{"compound": "Pb₈CdAu", "space_group": "C222", "method": "r2SCAN", "theoretical band gap [eV]": 0.00}
{"compound": "CrTa₂N₃", "space_group": "P-6m2", "system": "at 4 GPa", "method": "WC", "theoretical band gap [eV]": 0.00}